[r²SCAN] Ca6ZnGa (space group I4/mmm): magnitude of e²qQ/h at the Ga site = 4.96 MHz, highest Ga NQR frequency = 2.48 MHz